First-principles data

ordered CuGa₀.₅In₀.₅O₂ (#164)
functional: DFT (PBEsol)
remark: doubtful
ε_s: 10.1

TiNbS₄ (#115)
functional: MACE-MPA-0 (machine-learned potential)
VRH shear modulus G: 10.88 GPa
Hill-averaged Young's modulus: 31.56 GPa
c11: 128.2 GPa
c12: 116.5 GPa
c13: 78.06 GPa
c33: 147.1 GPa